Crystal & Symmetry & Functional & m$_h$ at 12° to [100] [m_e] & m* of holes at 12° from the normal to (001) [m_e] & Hole effective mass along the b axis [m_e] \\
\hline
calcium peroxide & C2/c & DFT (r2SCAN) & 0.85 & 2.0 & 3.4 \\